Within r2SCAN + SOC + Boltzmann transport with a constant mean free path, Al₅Mo [R3̄c] (r2SCAN-optimized geometry) (remark: the same calculation in r2SCAN missed its lab check) is found to have an ordinary weak-field Hall coefficient at 295 K (negative if electron-like) (field along a) of -3.80 ×10⁻¹⁰ m³/C, an ordinary weak-field Hall coefficient at 295 K (negative if electron-like) (field along c) of -3.64 ×10⁻¹⁰ m³/C and an ordinary weak-field Hall coefficient at 295 K (negative if electron-like) (averaged over directions) of -3.75 ×10⁻¹⁰ m³/C. Ca₆Cu₂Sn₇ [C2/m] (r²SCAN geometry, b < c < a setting) was studied in PBEsol + Boltzmann transport with a constant mean free path (remark: the same calculation in r2SCAN missed its lab check; so anisotropic that a polycrystal's value can lie far from the mean), where its ordinary weak-field Hall coefficient at 295 K (negative if electron-like) (averaged over directions) equals 10.3 ×10⁻¹⁰ m³/C. C15 YRh₂ (r2SCAN-optimized geometry) was studied in r2SCAN + Boltzmann transport with a constant relaxation time (remark: this method missed its lab check on Hall coefficients for a constant mean free path), where its ordinary weak-field Hall coefficient at 295 K (negative if electron-like) equals 0.979 ×10⁻¹⁰ m³/C. Ni2In3 [P-3m1] (r2SCAN structure) was studied in r2SCAN + SOC + Boltzmann transport with a constant relaxation time (remark: the same calculation in r2SCAN missed its lab check on Hall coefficients for a constant mean free path), where its ordinary weak-field Hall coefficient at 295 K (negative if electron-like) (field along a) equals 2.98 ×10⁻¹⁰ m³/C, its ordinary weak-field Hall coefficient at 295 K (negative if electron-like) (field along c) equals 4.23 ×10⁻¹⁰ m³/C and its ordinary weak-field Hall coefficient at 295 K (negative if electron-like) (averaged over directions) equals 3.40 ×10⁻¹⁰ m³/C.